B3LYP-D4/C-PCM run on intermediate in the aqueous cleavage of the In-O bond of In(OH)2(H2O)-OSn(OH)3 (a cluster model of an oxide of In, Ga, Zn or Sn, such as IGZO or ITO) by F⁻, 3 further explicit waters, etchant at 1 mol/L, a path on which the metal first binds the new group; at this point: with the bond whole and a new group other than water on the metal finished: d(In–O) for the bond to the leaving group = 2.155 angstrom, new In–F bond length = 2.116 angstrom, angle of the new bond relative to the bond to the leaving group = 89 degrees
B3LYP-D4/C-PCM run on first transition state (TS1) for HF2⁻ attack on In(OH)2(H2O)-OIn(OH)2(H2O) (a cluster representing In2O3) leading to In–O bond rupture in water, 3 further explicit waters, etchant at 1 mol/L, a path on which the metal first binds the new group; at this point: In-F forms finished: d(In–O) for the bond to the leaving group = 2.116 angstrom, magnitude of the imaginary vibrational frequency = 113 1/cm, d(In–F) of the forming bond = 2.921 angstrom, ∠(incoming group···central atom–leaving group) = 86 degrees
B3LYP-D4/C-PCM run on second transition state in the aqueous cleavage of the In-O bond of In(OH)2(H2O)-OSn(OH)3 (a cluster model of an oxide of In, Ga, Zn or Sn, such as IGZO or ITO) by HF, 3 further explicit waters, etchant at 1 mol/L, a path on which the metal first binds the new group; at this point: In-O breaks finished: d(In–O) for the bond to the leaving group = 2.935 angstrom, magnitude of the imaginary vibrational frequency = 106 1/cm
B3LYP-D4/C-PCM run on the third intermediate in the aqueous cleavage of the In-O bond of In(OH)2(H2O)-OIn(OH)2(H2O) (a cluster model of In2O3) by H3PO4, 3 further explicit waters, etchant at 1 mol/L, a path on which the metal first binds the new group; at this point: with the bond whole and a new group other than water on the metal finished: d(In–O) for the bond to the leaving group = 2.214 angstrom
B3LYP-D4/C-PCM run on second reaction intermediate of In-O bond breaking in the wet etching of In2O3 by aqueous HF2⁻ (cluster model InF2(H2O)-OIn(OH)2(H2O)), 3 further explicit waters, etchant at 1 mol/L, a path on which the metal first binds the new group; at this point: with the bond whole and a new group other than water on the metal finished: d(In–O) for the bond to the leaving group = 2.190 angstrom
B3LYP-D4/C-PCM run on first transition state (TS1) for H2PO4⁻ attack on In(OH)2(H2O)-OIn(OH)2(H2O) (a cluster representing In2O3) leading to In–O bond rupture in water, 3 further explicit waters, etchant at 1 mol/L, a path on which the metal first binds the new group; at this point: In-O forms finished: d(In–O) for the bond to the leaving group = 2.150 angstrom, magnitude of the imaginary vibrational frequency = 45 1/cm, d(In–O) of the forming bond = 3.097 angstrom, ∠(incoming group···central atom–leaving group) = 58 degrees
ωB97X-D3(BJ) run on gaseous In(OMe)⁺, doublet, cation of: methoxoindium finished: interatomic distance d(In-O) = 2.506 angstrom